Computed values

r²SCAN gives antiperovskite La₃AlC a density of 5.32 g/cm³, an energy above competing phases of 37 meV/atom, a cohesive energy of 4.88 eV/atom and a states at Fermi level of 0.62 per eV per atom. r2SCAN+D4 predicts that monoclinic Zr₃Te₄ [P2/m, #10] has a density of 6.72 g/cm³ and a states at Fermi level of 0.707 per eV per atom.